Computed values

Q: What does r2SCAN give for the (102) surface of FeCoB2 in Pmc21?
A: The E_surf is 2.2 J/m2.

Q: What does r2SCAN+rVV10 give for Li2In2SiS6 (010) in Cc?
A: The E_surf is 0.6 J/m2.

Task: estimate the r2SCAN result for MoSi2-type Au2Al (110).
Answer: E_surf 0.8 J/m2

Task: estimate the r2SCAN result for Y4UPd15 (113) in P4/mmm.
Answer: E_surf 1.6 J/m2

Q: What does r2SCAN+rVV10 give for the (011) surface of SbPS4 in P-1?
A: The E_surf is 0.1 J/m2.

Task: estimate the r2SCAN result for ScNi27Si26 (210) in Pm-3m (no spin) (remark: perhaps lowered by a distortion).
Answer: E_surf 0.7 J/m2

Task: estimate the r2SCAN result for Ta3W4 (105) in I4/mmm.
Answer: E_surf 3.4 J/m2

Q: What does r2SCAN give for the (310) surface of filled skutterudite LaRu4As12 in Im-3?
A: The E_surf is 1.3 J/m2.

Task: estimate the r2SCAN result for HfZr4N (110) in C2/c.
Answer: E_surf 1.9 J/m2

Task: estimate the r2SCAN result for TmMoO4 (001) in P-1 (remark: perhaps lowered by a distortion).
Answer: E_surf 1.4 J/m2

Task: estimate the r2SCAN result for BaMn2O3 (103) in Immm.
Answer: E_surf 0.9 J/m2

Task: estimate the r2SCAN+U result for the (11-3) surface of Ca2NiWO6 in P21/c.
Answer: E_surf 1.3 J/m2

Task: estimate the r2SCAN result for ThCo2Ge2 (105) in I4/mmm.
Answer: E_surf 1.4 J/m2

Q: What does r2SCAN+rVV10 give for Te17Se12 (1-11) in P1?
A: The E_surf is 0.2 J/m2.

Q: What does PBEsol give for WPd7 (001) in I4/mmm?
A: The E_surf is 1.8 J/m2.

Q: What does RPBE give for the (10-11) face of yuanjiangite (AuSn)?
A: The E_surf is 0.4 J/m2.

Q: What does r2SCAN give for Hf6FeGa2 (21-30) in P-62m?
A: The E_surf is 1.9 J/m2.

Q: What does r2SCAN give for the (01-11) surface of Hf3TaAl2C2 in P3m1?
A: The E_surf is 2.2 J/m2.

Task: estimate the PBEsol result for Hf2AsTe2 (0001) in R-3m.
Answer: E_surf 0.1 J/m2

Q: What does r2SCAN give for AcIr2Zn4 (201) in P4_2/mnm?
A: The E_surf is 1.3 J/m2.

Q: What does r2SCAN+rVV10 give for Cu2AuAsTe4 (112) in I-42m?
A: The E_surf is 0.4 J/m2.

Q: What does r2SCAN give for Ir7Sn4B3 (11-20) in P6_3/m?
A: The E_surf is 1.5 J/m2.

Task: estimate the r2SCAN+rVV10 result for BaCu2Zn3 (21-30) in P6/mmm.
Answer: E_surf 1.0 J/m2

Task: estimate the r2SCAN result for the (30-31) surface of CaNi2Zn3 in P6/mmm (no spin).
Answer: E_surf 1.3 J/m2

Task: estimate the RPBE result for Cu5Au3 (010) in Cmmm.
Answer: E_surf 1.0 J/m2

Task: estimate the r2SCAN result for Ca3Pd2Ga9 (011) in Immm.
Answer: E_surf 1.0 J/m2

Task: estimate the r2SCAN result for LuMgCuAs2 (0001) in P3m1 (remark: may be polar).
Answer: E_surf 0.8 J/m2

Task: estimate the r2SCAN result for ScCo3C (100) in Pm-3m.
Answer: E_surf 2.2 J/m2

Q: What does r2SCAN give for the (-111) surface of Lu17MnAl6O36 in P1 (remark: may be polar)?
A: The E_surf is 1.8 J/m2.

Task: estimate the r2SCAN+rVV10 result for the (0001) surface of Hf2InC MAX phase in P63/mmc.
Answer: E_surf 2.1 J/m2

Q: What does r2SCAN+rVV10 give for Zn3TeSe2 (33-1) in Cc?
A: The E_surf is 0.5 J/m2.

Task: estimate the r2SCAN result for Ba2AlGe2 (130) in Ibam.
Answer: E_surf 0.5 J/m2